First-principles data

## ZrMnGe (space group I4/mmm), (001) surface, 13.5 Å film
r2SCAN+rVV10 results
work function: 3.3 eV

## cubic Ir2FeMg (space group Fm-3m, no. 225)
MVS results
magnetic moment per atom: 1.0 μB/atom